First-principles data

We ran r2SCAN meta-GGA on an O atom (bonded to 2 In, 1 Ga and 1 Zn; 2.91 Å from the defect) at interstitial H (charge -1; as H on metal; nearest metals Zn at 1.7 Å, In at 2.1 Å, Zn at 2.9 Å, Ga at 3.0 Å and In at 3.2 Å) in am-InGaZnO$_{4}$ (remark: such values missed their lab check; a learned potential made the glass; usually not the lowest form at this charge; includes a lasting rearrangement of the glass) and found that its NQCC C_Q for ¹⁷O is -1.37 MHz and its electric-field-gradient (EFG) asymmetry η is 0.33.